r²SCAN gives a mercury atom occupying a magnesium lattice site in B1 MgO (net spin 1 μB at charge -1 and 0 μB at charge -2) (remark: such values missed their lab check) a relaxation energy (charge -1, from the geometry of charge -2) of 1.10 eV, a Huang Rhys factor (charge -1, from the geometry of charge -2) of 16, an effective phonon energy (charge -1, along the -1/-2 configuration coordinate) of 63 meV, a relaxation energy (charge -2, from the geometry of charge -1) of 1.01 eV, a Huang Rhys factor (charge -2, from the geometry of charge -1) of 14 and an effective phonon energy (charge -2, along the -1/-2 configuration coordinate) of 63 meV.
DD-r2SCAN gives a sulfur atom occupying an oxygen lattice site in rutile SnO2 (net spin 0 μB at charge +2 and 1 μB at charge +1, in a metastable form at charge +2) (remark: one charge is never the lowest (negative U); a lower electronic state was found; from an extrapolated curve; such values missed their lab check) a relaxation energy (charge +1, from the geometry of charge +2) of 3.15 eV.
DD-r2SCAN predicts that a chromium atom occupying a boron lattice site in cubic BN [F-43m] (net spin 4 μB at charge -1 and 5 μB at charge -2) (remark: such values missed their lab check) has a relaxation energy (charge -1, from the geometry of charge -2) of 0.45 eV, a Huang Rhys factor (charge -1, from the geometry of charge -2) of 3.7, an effective phonon energy (charge -1, along the -1/-2 configuration coordinate) of 108 meV, a relaxation energy (charge -2, from the geometry of charge -1) of 0.44 eV, a Huang Rhys factor (charge -2, from the geometry of charge -1) of 3.7 and an effective phonon energy (charge -2, along the -1/-2 configuration coordinate) of 105 meV.
DD-r2SCAN gives Mg on Al's site next to interstitial H in alpha-Al2O3 [R-3c] (net spin 1 μB at charge +1 and 0 μB at charge 0, in a metastable form at charge +1) (remark: one charge is never the lowest (negative U); from an extrapolated curve; such values missed their lab check) a relaxation energy (charge +1, from the geometry of charge 0) of 1.61 eV and a Huang Rhys factor (charge +1, from the geometry of charge 0) of 26.
r²SCAN predicts that a vacancy–carbon defect pair (V_O–C_Si) in quartz (SiO2) [P3_221] (net spin 0 μB at charge -2 and 1 μB at charge -3, in a metastable form at charge -2) (remark: it has rearranged away from the named sites; an unsure charge correction; such values missed their lab check) has a relaxation energy (charge -2, from the geometry of charge -3) of 2.24 eV.
HISS gives a sodium atom occupying an aluminum lattice site in 2H-AlN (net spin 2 μB at charge 0 and 1 μB at charge -1, in a metastable form at charge -1) (remark: such values missed their lab check) a relaxation energy (charge 0, from the geometry of charge -1) of 0.86 eV, a Huang Rhys factor (charge 0, from the geometry of charge -1) of 13, an effective phonon energy (charge 0, along the 0/-1 configuration coordinate) of 59 meV, a relaxation energy (charge -1, from the geometry of charge 0) of 0.91 eV, a Huang Rhys factor (charge -1, from the geometry of charge 0) of 13 and an effective phonon energy (charge -1, along the 0/-1 configuration coordinate) of 63 meV.
HSE06 predicts that a hydrogen–nitrogen defect pair (H_i–N_O) in c-In2O3 (net spin 1 μB at charge +1 and 0 μB at charge 0, in a metastable form at charge +1) (remark: one charge is never the lowest (negative U); such values missed their lab check) has a relaxation energy (charge +1, from the geometry of charge 0) of 0.74 eV, a Huang Rhys factor (charge +1, from the geometry of charge 0) of 21, an effective phonon energy (charge +1, along the +1/0 configuration coordinate) of 29 meV, a relaxation energy (charge 0, from the geometry of charge +1) of 0.96 eV, a Huang Rhys factor (charge 0, from the geometry of charge +1) of 25 and an effective phonon energy (charge 0, along the +1/0 configuration coordinate) of 34 meV.
HISS predicts that a vacancy of Cd in zinc-blende CdTe [F-43m] (net spin 1 μB at charge -1 and 0 μB at charge -2) (remark: one charge is never the lowest (negative U); from an extrapolated curve; such values missed their lab check) has a relaxation energy (charge -1, from the geometry of charge -2) of 0.26 eV and a Huang Rhys factor (charge -1, from the geometry of charge -2) of 35.